Formula; Symmetry; Case; Theory; Result
PtHf3S4Te4; P2/m; -; rVV10; "density of states within about 0.4 eV of the Fermi energy 0.323 states/eV per atom; Voigt–Reuss–Hill shear modulus 16.00 GPa; polycrystalline Young's modulus (Hill) 40.11 GPa; VRH Poisson's ratio 0.254"
Sr4Pd4Au4As4BiSb3; I4mm; -; HSEsol; volume per atom 22.4 Å³ per atom
MnSr2O3Cl (100); P4/nmm; 3.9 Å slab; DFT-LDA; "density of states within about 0.2 eV of the Fermi energy 0.222 states/eV per atom; degree of spin polarisation around EF 100 %; highest spin moment of any atom 3.536 μB"
Pd2AuSn intermetallic; P4/mmm; point defect Cd(Sn), substitution level 1/8; DFT (r2SCAN); density of states within about 0.4 eV of the Fermi energy 0.418 states/eV per atom
CoNa2F2Cl2; C2/m; -; DFT (PBEsol); "unit-cell edge length a 11.77 Å; b-axis lattice constant 3.590 Å; c lattice constant 6.364 Å"
TaFe; Pm-3m; V substituting for Ta, 1 in 16; DFT (PBEsol); ΔE_sub 0.28 eV
strontium copper oxide SrCu2O3; Cmmm; -; vdW-DF; density of states within about 0.4 eV of the Fermi energy 0.305 states/eV per atom
PtPd3 intermetallic; I4/mmm; (100) face, 7.8 Å slab; DFT (r2SCAN); WF 5.25 eV